Calculated properties

DD-r²SCANH gives SrTlO6Br [P312, trigonal] a calculated min. direct gap of 3.594 eV.

PBEsol+D3(BJ) gives Ag3CuS2 [I4_1/a, tetragonal] (remark: doubtful) a directionally averaged hole effective mass (harmonic mean) of 0.648 m_e.

optB88-vdW gives Sn2PtS6 [C2/m] (at 6 GPa) a calculated min. direct gap of 1.236 eV.

DFT (PBEsol) predicts that K4CdZnSn2 [C2/m, monoclinic] has a G_VRH of 8.86 GPa, a VRH Young's modulus of 22.40 GPa, an isotropic Poisson ratio (VRH) of 0.264, a vL (polycrystal) of 2.858 km s⁻¹, an aggregate shear-wave velocity VS of 1.619 km s⁻¹ and a Debye temperature (elastic) of 163.7 K.